Formula & Space group & System & Theory & Result \\
\hline
MgZnO2 & P4/mmm & - & rigid-ion Morse (force field) & θ_D from the mean sound velocity 695.5 K \\
ordered Hf₀.₂₅Zr₀.₅Ti₀.₂₅O₂ & No. 65 & neutral vacancy on the oxygen sublattice (V(O)) (next to 1 Ti and 2 Zr), 24-site supercell, all Δμ = 0 relative to the elemental phases & DFT (PBEsol) & energy of formation 6.57 eV \\